Computed values

SCAN predicts that chalcopyrite-type ZnGeP2 has an enthalpy of formation of -0.26 eV atom⁻¹. Experimentally, it has a formation enthalpy of -96.7 kJ/mol, or -0.251 eV/atom.